First-principles data

Formula	System	Functional	Remark	Transition level above valence band of orthorhombic HfO2 (+2/0) [eV]
O vacancy close to the o-HfO2(100)/a-Al2O3 heterointerface	3.9 Å into the amorphous Al2O3 from interface 2, at a site bonded to 3 Al	TASK	one site in one model; a nearby site is lower; a lower state of another sort isn't counted; includes a wider rearrangement of the stack; not converged with the cell's size; a lower structure may be missing; the same calculation in HSE06 missed its lab check	3.73